Simulation summary

PdZn5(010) surface (Amm2, no. 38), 5.6 Å thin film
functional: PBEsol
remark: doubtful
density of states within about 0.2 eV of the Fermi level: 0.403 states/eV per atom

Pt3Ni2Al (Cmmm, no. 65)
functional: PBEsol
density of states within about 0.4 eV of the Fermi level: 1.136 states/eV per atom
spin polarisation near the Fermi level: -28.81 %
shear modulus (Hill average): 89.90 GPa
Young's modulus (Hill average): 239.3 GPa
largest spin moment on one atom: 0.555 μB
Poisson's ratio (Hill average): 0.331

Rb3TcO4 (I-42m)
functional: MACE-MPA-0 (machine-learned potential)
shear modulus (Hill average): 8.46 GPa
Young's modulus (Hill average): 23.01 GPa
elastic constant C11: 61.30 GPa
elastic constant C12: 19.10 GPa
elastic constant C13: 21.29 GPa
elastic constant C33: 25.47 GPa

LaYAgAl (P4mm, no. 99), point defect Pb_Al, 1 out of 8
functional: TM
density of states within about 0.4 eV of the Fermi level: 0.731 states/eV per atom